{"compound": "amorphous-phase InGaZnO₄", "system": "O atom (bonded to 2 Ga and 1 Zn; 3.66 Å from the defect) at interstitial H (charge -1; as a hydroxyl; nearest metals Zn at 2.4 Å, Ga at 2.5 Å, Ga at 2.7 Å, Zn at 2.9 Å and Zn at 2.9 Å)", "method": "DFT (r2SCAN)", "remark": "such values missed their lab check; a learned potential made the glass; it may ionize in a larger cell; metals trap two of the electrons, and in HSE06 such forms are almost never as stable as charge +1", "quadrupole coupling C_Q of ¹⁷O [MHz]": 5.61, "field-gradient asymmetry η": 0.44}